{"formula": "gaseous CoBr(CO)", "case": "name: bromo(carbonyl)cobalt", "xc": "binary-encounter-Bethe (BEB) theory on G0W0 levels//ωB97X-D3(BJ)", "remark": "not checked against measurements", "total electron-impact ionization cross section at the peak [Å²]": 10.8, "electron impact energy at maximum σ_ion [eV]": 86}
{"formula": "gaseous MgCl(OMe)", "case": "name: chloro(methoxo)magnesium", "xc": "binary-encounter-Bethe (BEB) theory on G0W0 levels//ωB97X-D3(BJ)", "remark": "this method missed its lab check", "total electron-impact ionization cross section at the peak [Å²]": 11.1}
{"formula": "gaseous SbMe", "case": "name: methylantimony", "xc": "binary-encounter-Bethe (BEB) theory on Hartree-Fock orbitals with an ωB97M-V threshold", "remark": "this method missed its lab check", "total electron-impact ionization cross section at the peak [Å²]": 8.45}
{"formula": "gaseous PMe2(NEt2)", "case": "name: (diethylamino)dimethylphosphine", "xc": "binary-encounter-Bethe (BEB) theory on Hartree-Fock orbitals with an ωB97M-V threshold", "remark": "this method missed its lab check", "total electron-impact ionization cross section at the peak [Å²]": 22.4}
{"formula": "gaseous Zn(OSiMe3)2", "case": "name: bis(trimethylsiloxo)zinc", "xc": "binary-encounter-Bethe (BEB) theory on Hartree-Fock orbitals with an ωB97M-V threshold", "remark": "this method missed its lab check", "total electron-impact ionization cross section at the peak [Å²]": 27.9}
{"formula": "gaseous IrH2F", "case": "name: fluorodihydridoiridium", "xc": "binary-encounter-Bethe (BEB) theory on G0W0 levels//ωB97X-D3(BJ)", "remark": "not checked against measurements", "total electron-impact ionization cross section at the peak [Å²]": 8.82, "electron impact energy at maximum σ_ion [eV]": 80}
{"formula": "gaseous CuCl(N2)", "case": "name: chloro(dinitrogen)copper", "xc": "binary-encounter-Bethe (BEB) theory on G0W0 levels//ωB97X-D3(BJ)", "remark": "not checked against measurements", "total electron-impact ionization cross section at the peak [Å²]": 9.54, "electron impact energy at maximum σ_ion [eV]": 100}
{"formula": "gaseous InH2(iPr)", "case": "name: dihydrido(isopropyl)indium", "xc": "binary-encounter-Bethe (BEB) theory on G0W0 levels//ωB97X-D3(BJ)", "remark": "this method missed its lab check", "total electron-impact ionization cross section at the peak [Å²]": 14.5}
{"formula": "gaseous InEt2(hmds)", "case": "name: (bis(trimethylsilyl)amido)diethylindium (INCA-1)", "xc": "binary-encounter-Bethe (BEB) theory on Hartree-Fock orbitals with an ωB97M-V threshold", "remark": "this method missed its lab check", "total electron-impact ionization cross section at the peak [Å²]": 40.3}
{"formula": "gaseous SnBr3I", "case": "name: tribromoiodotin", "xc": "binary-encounter-Bethe (BEB) theory on G0W0 levels//ωB97X-D3(BJ)", "remark": "this method missed its lab check", "total electron-impact ionization cross section at the peak [Å²]": 21.5}
{"formula": "gaseous GaCpMe2", "case": "name: (cyclopentadienyl)dimethylgallium", "xc": "binary-encounter-Bethe (BEB) theory on G0W0 levels//ωB97X-D3(BJ)", "remark": "this method missed its lab check", "total electron-impact ionization cross section at the peak [Å²]": 22.3}
{"formula": "gaseous MoCl3Br", "case": "name: bromotrichloromolybdenum", "xc": "binary-encounter-Bethe (BEB) theory on G0W0 levels//ωB97X-D3(BJ)", "remark": "not checked against measurements", "total electron-impact ionization cross section at the peak [Å²]": 19.1, "electron impact energy at maximum σ_ion [eV]": 68}
{"formula": "gaseous (CH2SiH2)2", "case": "name: 1,3-disilacyclobutane", "xc": "binary-encounter-Bethe (BEB) theory on G0W0 levels//ωB97X-D3(BJ)", "remark": "this method missed its lab check", "total electron-impact ionization cross section at the peak [Å²]": 14.2}
{"formula": "gaseous CF2=C=CF2", "case": "name: tetrafluoroallene", "xc": "binary-encounter-Bethe (BEB) theory on G0W0 levels//ωB97X-D3(BJ)", "remark": "this method missed its lab check", "total electron-impact ionization cross section at the peak [Å²]": 9.47}
{"formula": "gaseous In(O2CH)2", "case": "name: bis(formato)indium", "xc": "binary-encounter-Bethe (BEB) theory on Hartree-Fock orbitals with an ωB97M-V threshold", "remark": "this method missed its lab check", "total electron-impact ionization cross section at the peak [Å²]": 12.1}
{"formula": "gaseous Te(NHMe)2", "case": "name: bis(methylamido)tellurium", "xc": "binary-encounter-Bethe (BEB) theory on Hartree-Fock orbitals with an ωB97M-V threshold", "remark": "this method missed its lab check", "total electron-impact ionization cross section at the peak [Å²]": 15.2}